(111)-oriented Si slab with one Si-H bond per top atom, to which 0.9 HCl per nm² is then added, recoil ejection of H from the surface, outward normal impulse on an outermost hydrogen atom bound to 1 surface silicon atom, 1.15 nm² simulation cell at 0 K by PBEsol on r²SCAN geometries (remark: the same calculation in r2SCAN missed its lab check on differences between elements' cohesive energies) → frozen-atom removal energy (to take neutral H far away with every atom frozen) 3.47 eV
GaAs(100)-(2×2), ending in As-S pairs, recoil ejection of AsS from the surface, kick along the outward normal to the group AsS as a whole with ligands that it shared with its neighbours, which has 2 As-Ga and 2 S-Ga bonds to the surface and whose As is outermost, 1.28 nm² cell at 0 K by PBEsol on r²SCAN geometries (remark: not checked against measurements) → frozen-atom removal energy (to take neutral AsS far away with every atom frozen) 7.04 eV
a-HfO$_{2}$ (6.7 OH/nm²), recoil ejection of H from the surface, outward normal impulse on an outermost hydrogen atom bound to 1 surface oxygen atom, 1.19 nm² simulation cell at 0 K by r2SCAN (remark: not checked against measurements; a learned potential made the glass) → frozen-atom removal energy (to take neutral H far away with every atom frozen) 5.12 eV
bare Al(110) surface, recoil ejection of Al from the surface, outward normal kick, Al site with 11 Al-Al bonds to the surface, 1.28 Å down from the uppermost atom, 0.90 nm² surface cell at 0 K by r²SCAN+rVV10 on r²SCAN geometries (remark: the same calculation in r2SCAN missed its lab check on differences between elements' cohesive energies) → frozen-atom removal energy (to take neutral Al far away with every atom frozen) 4.49 eV
non-crystalline Si$_{3}$N$_{4}$ with NH$_{2}$ and NH, rearranged, then with added HCl at an areal density of 3.4 nm⁻², recoil ejection of SiCl(NH2) from the surface, surface-normal impulse toward the vacuum on all of SiCl(NH$_{2}$), linked to the slab by 2 Si–N bonds, its Si located 1.89 Å below the uppermost atom, 1.16 nm² cell at 0 K by PBEsol on r²SCAN geometries (remark: not checked against measurements; a learned potential made the glass) → frozen-atom removal energy (to take neutral SiCl(NH2) far away with every atom frozen) 8.30 eV
Si$_{0.5}$Ge$_{0.5}$(100)-2×1:H (one per dimer atom) + O (19.6 per nm²), recoil ejection of SiO from the surface, kick along the outward normal to the group SiO as a whole with ligands that it shared with its neighbours, which has 2 Si-O, 1 Si-Ge and 1 O-Si bonds to the surface and whose Si lies 4.75 Å below the highest atom, 1.22 nm² cell at 0 K by HSE06 on r²SCAN geometries (remark: not checked against measurements) → frozen-atom removal energy (to take neutral SiO far away with every atom frozen) 12.54 eV
GaN(10$\bar{1}$0) with F on all top-layer Ga sites and H on all top-layer N sites, one atom per site, recoil ejection of GaF from the surface, surface-normal impulse toward the vacuum on all of GaF, linked to the slab by 3 Ga–N bonds, its Ga located 1.60 Å below the uppermost atom, 0.99 nm² cell at 0 K by PBEsol on r²SCAN geometries (remark: not checked against measurements) → frozen-atom removal energy (to take neutral GaF far away with every atom frozen) 6.75 eV